the reaction CHCH(C)O* → CHCHO* + C* on Mo(111) was studied in optB88-vdW//rev-vdW-DF2 (remark: not checked against measurements), where its reaction energy with each species adsorbed separately equals 0.10 eV.

The reaction SiHCl2* → SiCl2* + H* (decomposition of an adsorbed fragment; the group's H moves to a surface Si atom that is three or more bonds from its site, and its Si atom bonds to a surface Ge atom that is two bonds from its site) at the two atoms of one dimer (Si-SiHCl2 and Si-H) on otherwise clean Si0.5Ge0.5(001)(2×1) of an unrelaxed epilayer lattice-locked to silicon, −2.0% biaxial strain (2.36 nm² cell) was studied in rev-vdW-DF2//r2SCAN+rVV10 (remark: not checked against measurements; one random arrangement of the alloy; the reference surface relaxed to a lower form), where its energy change of the reaction equals -0.29 eV.

Within optB88-vdW//rev-vdW-DF2, loss of a C atom from CCN* to the Ru(10-15) surface, leaving CN* + C* (remark: not checked against measurements) is found to have a reaction energy with each species adsorbed separately of -0.67 eV.

Within r2SCAN+rVV10//rev-vdW-DF2, the reaction CH3CH2CH3* → CH3CH2CH2* + H* on Ir(111) (remark: not checked against measurements) is found to have a reaction energy with each species adsorbed separately of -0.20 eV.